Calculations on AgAu2Al3In [Amm2] with HSEsol yield a theoretical band-gap energy of 0.00 eV.

With r²SCAN+D3(BJ), we obtain for monoclinic PtZr3S2Se6 [P2/m] a mean atomic volume of 23.8 A^3/atom.

With GGA-PBEsol, we obtain for rhombohedral SnCaC2O6 [R-3] a Debye temperature derived from elastic moduli of 374.7 K.

With r²SCAN, we obtain for LiNbO3-type zinc metatitanate [R3c] a total energy minus that of the R-3 configuration in which 25% of pairs are unlike of 25.72 meV per atom.

Calculations on Co2FeNi3 [P4/mmm] with GGA-PBEsol (remark: doubtful) yield a magnetocrystalline anisotropy per atom (positive favours an easy axis over an easy plane) of 0.042 meV per atom and a MAE per unit volume (positive for easy-axis anisotropy) of 0.647 MJ/m³.

Calculations on rhombohedral MoTa4SSe9 [R3m] with N12 yield a mean density of states in a window of roughly ±0.4 eV centred on EF of 0.530 states/eV per atom.

Calculations on rhombohedral HfNiLa2O6 [R-3] with r²SCAN (remark: not the ground state) yield a mean atomic volume of 12.9 A^3/atom.

Calculations on rhombohedral Fe3Cr5Mn3Si5 [R3m] (+3% biaxial strain parallel to (0001), zero out-of-plane strain) with r²SCAN+rVV10 (remark: doubtful) yield a spin polarization near the Fermi level of 28.11 % and a max. atomic spin moment ms of 3.143 Bohr magnetons.